Calculated properties

Crystal	System	Method	Remark	Result
H-terminated Si(111) with 7.8 H per nm² replaced by F	one impact of a neutral 25 eV Ar atom, incidence normal to the surface, impact site 0.1 Å from the uppermost Si atom, passing 0.10 Å from F sitting 1.6 Å above the top and 0.10 Å from Si sitting at the top, target at 0 K	r²SCAN molecular dynamics	not checked against measurements; one trajectory, not a mean	count of broken slab bonds among the remaining atoms after relaxation 5; number of bonds newly made in the slab between the atoms left, after relaxation 8
bare monoclinic HfO₂(1̄11) slab	one impact of a neutral 50 eV Ne atom, θ = 0°, aim point 0.1 Å from the topmost Hf atom, impact parameters 1.69 Å to O at the top and 0.10 Å to Hf at 0.9 Å below the top, T = 0 K	r²SCAN molecular dynamics	not checked against measurements; the pseudopotentials make the closest collision's repulsion too high; one trajectory, not a mean	number of unhealed bond breaks in the slab 0.00
AlN(0001), with NH2 on three in four of the top Al atoms and NH3 on the rest	one impact of a neutral 25 eV Ar atom, incident along the normal, aimed at a point 0.1 Å from the highest Al atom, on a line that passes 0.75 Å from H 0.6 Å above the top and 0.90 Å from H 0.5 Å above the top, slab at 0 K	r²SCAN molecular dynamics	not checked against measurements; one trajectory, not a mean	number of unhealed bond breaks in the slab 0.00